Calculated properties

r2SCAN meta-GGA predicts that Al at the Σ7 (321)[-111] symmetric tilt grain boundary in fcc Ir (one solute atom per 0.83 nm²) (remark: not checked against measurements) has an energy change on moving the solute from a substitutional site in bulk Ir to its most stable site on either fracture surface of -1.01 eV.